According to PBE0@PBE, NaLuO2(001) surface (space group I41/amd) (7.5 Å thick) has an electron affinity of 1.05 eV.

According to BLYP, antifluorite Li2S(110) surface (space group Fm-3m) (8.1 Å thick) has an electron affinity of 1.53 eV.

At the HSE06@PBE level, Pb3SeTe2(10-10) surface (space group P-3m1) (11.8 Å thick) shows an electron affinity of 3.98 eV.

At the optB88-vdW level, a sheet of ScSbSeTe2 (space group Cm) (2 layers) (remark: doubtful) shows an electron affinity of 4.83 eV.

At the DFT (LDA) level, a sheet of Mo2SSe3 (space group Cm) (2 layers) (remark: doubtful) shows an electron affinity of 4.05 eV.

At the PBE0@PBE level, the (11-20) surface of YAlO3 (space group R-3c) (10.5 Å film) shows an electron affinity of 1.66 eV.

At the DFT-PBE level, Pb3CdS4(11-20) surface (space group R-3m) (8.2 Å thick) shows an electron affinity of 3.22 eV.

According to DFT-r2SCAN, InScO3(11-20) surface (space group R3c) (5.4 Å thick) has an electron affinity of 3.50 eV.

At the HSE06@PBE level, the (0001) surface of β-Ge3N4 (space group P63/m) (7.8 Å film) shows an electron affinity of 5.03 eV.

According to DFT-PBE, a (110)-oriented slab of MgSiN2 (around 10 Å in thickness, indices relative to the ordered structure's axes) has an electron affinity of 2.64 eV.

At the rSCAN level, a sheet of Hf3Se5S (space group P31m) (1 layer) shows an electron affinity of 4.99 eV.

According to PBE+D2, GeSi5(010) surface (space group Imm2) (H-passivated thin film, t = 17.4 Å) has an electron affinity of 3.74 eV.